DFT results

According to PBEsol on rescaled r2SCAN geometries, the Mn_Mo-O_i pair in Mo (space group Im-3m) (supercell, N_sites = 108) (remark: not checked against measurements; the functionals find different magnetic states; only an order of magnitude, with no vibrational entropy) has a common logarithm of the equilibrium pair formation constant at 100 °C (pairs over the product of unbound solutes, each normalised per host atom, at infinite dilution) of 13.1 and a common logarithm of the equilibrium pair formation constant at 400 °C (pairs over the product of unbound solutes, each normalised per host atom, at infinite dilution) of 7.4.